Hf4Zr2Sn3N4 (space group Pmm2) by DFT (r2SCAN) -> shear elastic modulus 88 GPa, E-modulus 221 GPa
La3Zr4Ti2N9 (space group C2/m) by DFT (PBEsol) -> bulk elastic modulus 211 GPa